[BEEF-vdW] La3PuBr12 (space group P-6) (remark: doubtful: it includes the strain energy of another functional's geometry): energy of mixing from PuBr3 and LaBr3 in the P63/m structure = 3.737 meV/atom